As1 In6 N4 P1 (P3m1), carbon substitutional on nitrogen (site 3 of 4), 1 in every 12 substituted by hybrid DFT (HSE06) (remark: doubtful) -> total spin magnetic moment of the cell 0.500 Bohr magnetons, highest spin magnetic moment among all atomic sites 0.097 Bohr magnetons
Bi1 Br1 Se1, arsenic substitutional on selenium in a sheet, 1 in every 12 substituted by DFT (r2SCAN) -> total spin magnetic moment of the cell 1 Bohr magnetons, highest spin magnetic moment among all atomic sites 0.366 Bohr magnetons
Hg1 Te1 (F-43m), nickel substitutional on mercury, 1 in every 16 substituted by DFT (r2SCAN) -> total spin magnetic moment of the cell 1.961 Bohr magnetons, highest spin magnetic moment among all atomic sites 1.057 Bohr magnetons
Hf1 La1 N1 O2 (I2_12_12_1), neutral vacancy on the lanthanum sublattice, 30 atoms per supercell by DFT (r2SCAN) -> total spin magnetic moment of the cell 3 Bohr magnetons, highest spin magnetic moment among all atomic sites 0.419 Bohr magnetons
Al1 Cr3 Se8 Zn2 (R-3m), neutral zinc antisite on the chromium site, 28 atoms per supercell by DFT-PBEsol (remark: doubtful: the moment doesn't fit the electron count, so bands are partly filled on this k-mesh) -> total spin magnetic moment of the cell 14.14 Bohr magnetons, highest spin magnetic moment among all atomic sites 2.859 Bohr magnetons
Al2 Fe1 (Fddd), manganese substitutional on iron, 1 in every 16 substituted by r²SCAN+rVV10 (remark: doubtful: the moment doesn't fit the electron count, so bands are partly filled on this k-mesh) -> total spin magnetic moment of the cell 0.852 Bohr magnetons, highest spin magnetic moment among all atomic sites 2.264 Bohr magnetons
Cu3 Ga1 In2 Se6 (C2), manganese substitutional on copper (site 2 of 4), 1 in every 6 substituted by DFT (r2SCAN) (remark: doubtful: the moment doesn't fit the electron count, so bands are partly filled on this k-mesh) -> total spin magnetic moment of the cell 4.631 Bohr magnetons, highest spin magnetic moment among all atomic sites 4.293 Bohr magnetons
Co2Pt5Ni5 (C2/m), neutral N interstitial, 36-atom cell by r²SCAN+rVV10 (remark: doubtful) -> total spin magnetic moment of the cell 29.3 Bohr magnetons
Si11 Sn1 (P31m), neutral vacancy on the silicon sublattice (site 5 of 5), 36 atoms per supercell by optPBE-vdW (remark: doubtful) -> total spin magnetic moment of the cell 0.496 Bohr magnetons, highest spin magnetic moment among all atomic sites 0.090 Bohr magnetons
ordered SrHf0.75Zr0.25O3 (P-1), arsenic substitutional on oxygen (site 6 of 6), 1 in every 24 substituted by r²SCAN+D3(BJ) -> total spin magnetic moment of the cell 1 Bohr magnetons, highest spin magnetic moment among all atomic sites 0.440 Bohr magnetons
LiNbO3-type ZnSnO3, sodium substitutional on tin, x_Na = 25% by SCAN+rVV10 -> total spin magnetic moment of the cell 3 Bohr magnetons, highest spin magnetic moment among all atomic sites 0.427 Bohr magnetons
ordered BiOBr0.5I0.5, neutral vacancy on the bismuth sublattice (site 1 of 2) in a sheet, 24 atoms per supercell by r²SCAN+D4 (remark: doubtful: the moment doesn't fit the electron count, so bands are partly filled on this k-mesh) -> total spin magnetic moment of the cell 0.660 Bohr magnetons, highest spin magnetic moment among all atomic sites 0.171 Bohr magnetons
Mg1 O4 Se1 (I-4), nitrogen substitutional on oxygen, 1 in every 16 substituted by DFT-PBEsol -> total spin magnetic moment of the cell 1.001 Bohr magnetons, highest spin magnetic moment among all atomic sites 0.554 Bohr magnetons
C1 Ge6 Si7 (R3), neutral fluorine interstitial, 28 atoms per supercell by SOGGA (remark: doubtful) -> total spin magnetic moment of the cell 0.108 Bohr magnetons, highest spin magnetic moment among all atomic sites 0.008 Bohr magnetons
MnAl (Pm-3m), Re substituting for Al, 1 in 16 by DFT (r2SCAN) (remark: doubtful) -> total spin magnetic moment of the cell 52.81 Bohr magnetons
Co3 Mn1 Se4 (P-43m), copper substitutional on manganese, 1 in every 4 substituted by HSE12s (remark: doubtful) -> total spin magnetic moment of the cell 38 Bohr magnetons, highest spin magnetic moment among all atomic sites 3.823 Bohr magnetons
O2 Si1 (Cc), silver substitutional on silicon (site 2 of 2), 1 in every 12 substituted by DFT (LDA) -> total spin magnetic moment of the cell 3.001 Bohr magnetons, highest spin magnetic moment among all atomic sites 0.801 Bohr magnetons
β-PbO2 (P4_2/mnm), magnesium substitutional on lead, x_Mg = 25% by PBEsol+SOC -> total spin magnetic moment of the cell 2 Bohr magnetons, highest spin magnetic moment among all atomic sites 0.295 Bohr magnetons, maximum on-site orbital magnetic moment (absolute value) 0.003 Bohr magnetons
wadsleyite (Mg2SiO4), bismuth substitutional on silicon, 1 in every 4 substituted by AM05 -> total spin magnetic moment of the cell 0.925 Bohr magnetons, highest spin magnetic moment among all atomic sites 0.211 Bohr magnetons
pseudobrookite-type MgTi2O5, tantalum substitutional on titanium, 1 in every 12 substituted by vdW-DF (remark: doubtful) -> total spin magnetic moment of the cell 0.001 Bohr magnetons, highest spin magnetic moment among all atomic sites 0.002 Bohr magnetons
cubic CaSiO3 perovskite (Pm-3m), Pd substituting for Ca, 25% Pd by revTPSS -> total spin magnetic moment of the cell 2 Bohr magnetons, highest spin magnetic moment among all atomic sites 1.261 Bohr magnetons
Mo1 Te8 V1 W2 (P3m1), neutral vacancy on the tungsten sublattice (site 1 of 2), 36 atoms per supercell by rVV10 (remark: doubtful: the moment doesn't fit the electron count, so bands are partly filled on this k-mesh) -> total spin magnetic moment of the cell 2.749 Bohr magnetons, highest spin magnetic moment among all atomic sites 1.004 Bohr magnetons
scheelite-type LuVO4 (I4_1/a), dysprosium substitutional on lutetium, 1 in every 4 substituted by SCAN+rVV10 -> total spin magnetic moment of the cell 5 Bohr magnetons, highest spin magnetic moment among all atomic sites 4.913 Bohr magnetons
ordered Ga0.5Al0.5P0.75Sb0.25 (P3m1), germanium substitutional on aluminum (next to 3 P and 1 Sb), x_Ge = 25% by WC (remark: doubtful) -> total spin magnetic moment of the cell 0.260 Bohr magnetons, highest spin magnetic moment among all atomic sites 0.052 Bohr magnetons